{"formula": "gadolinium manganese vanadium oxide GdMn3V4O12", "sg": "Im-3", "xc": "DFT-r2SCAN", "volume [Å³ per atom]": 10.2}
{"formula": "Li5Ba2Cd12 intermetallic", "sg": "R-3m", "xc": "r2SCAN+rVV10", "volume [Å³ per atom]": 22.7}
{"formula": "ThOs4B4", "sg": "P42/n", "xc": "DFT-r2SCAN", "volume [Å³ per atom]": 12.8}
{"formula": "Hg4BeSe5", "sg": "I-4", "xc": "r2SCAN+rVV10", "volume [Å³ per atom]": 26.0}
{"formula": "Co3Pd5 intermetallic", "sg": "P4/mmm", "xc": "r2SCAN+rVV10", "volume [Å³ per atom]": 13.4}
{"formula": "HfWRe intermetallic", "sg": "I4mm", "xc": "DFT-r2SCAN", "volume [Å³ per atom]": 17.0}
{"formula": "sodium silver telluride NaAgTe", "sg": "F-43m", "case": "without spin polarization", "xc": "r2SCAN+rVV10", "volume [Å³ per atom]": 26.6}
{"formula": "Ca6Mg2Cd intermetallic", "sg": "P-62m", "xc": "r2SCAN+rVV10", "volume [Å³ per atom]": 35.1}
{"formula": "In2TeSe4", "sg": "I4/m", "xc": "r2SCAN+rVV10", "volume [Å³ per atom]": 28.6}
{"formula": "Li2Mg4Zn3 intermetallic", "sg": "P-3m1", "xc": "DFT-r2SCAN", "volume [Å³ per atom]": 17.1}
{"formula": "lithium copper sulfide LiCu2S2", "sg": "P-3m1", "xc": "DFT-r2SCAN", "volume [Å³ per atom]": 15.3}
{"formula": "Mg4Te3S", "sg": "P-43m", "xc": "r2SCAN+rVV10", "volume [Å³ per atom]": 30.3}
{"formula": "Y7ScO12", "sg": "C2/c", "xc": "DFT-r2SCAN", "volume [Å³ per atom]": 14.5}
{"formula": "Mg8Pb intermetallic", "sg": "I4/mmm", "xc": "DFT-r2SCAN", "volume [Å³ per atom]": 23.1}
{"formula": "cubic double perovskite Ba2YIrO6", "xc": "DFT-r2SCAN", "volume [Å³ per atom]": 14.6}
{"formula": "praseodymium nitride Pr2N", "sg": "R-3m", "xc": "DFT-r2SCAN", "volume [Å³ per atom]": 25.3}